## Bi3In5S12 (bismuth indium sulfide) [C2/m], p-type carriers
HSE06 + spin-orbit coupling results
Seebeck coefficient at 600 K (doping 1e+18 per cm³): 686 μV/K
Seebeck coefficient at 600 K (doping 1e+19 per cm³): 488 μV/K
Seebeck coefficient at 600 K (doping 1e+20 per cm³): 290 μV/K
Seebeck coefficient at 600 K (doping 1e+21 per cm³): 97 μV/K

## Hf2(CN2)N2 [P-3m1], electron transport
HSE06 + spin-orbit coupling results
Seebeck coefficient at 600 K (doping 1e+18 per cm³): -656 μV/K
Seebeck coefficient at 600 K (doping 1e+19 per cm³): -457 μV/K
Seebeck coefficient at 600 K (doping 1e+20 per cm³): -262 μV/K
Seebeck coefficient at 600 K (doping 1e+21 per cm³): -84 μV/K

## LaScGeO5 [C2/c], electron transport
r2SCAN + spin-orbit coupling results
Seebeck coefficient at 600 K (doping 1e+18 per cm³): -510 μV/K
Seebeck coefficient at 600 K (doping 1e+19 per cm³): -314 μV/K
Seebeck coefficient at 600 K (doping 1e+20 per cm³): -137 μV/K
Seebeck coefficient at 600 K (doping 1e+21 per cm³): -26 μV/K

## TiRhAs (titanium rhodium arsenide) [Pnma], electron transport
HSE06 + spin-orbit coupling results
Seebeck coefficient at 600 K (doping 1e+18 per cm³): 12 μV/K
Seebeck coefficient at 600 K (doping 1e+19 per cm³): 9 μV/K
Seebeck coefficient at 600 K (doping 1e+20 per cm³): -14 μV/K
Seebeck coefficient at 600 K (doping 1e+21 per cm³): -40 μV/K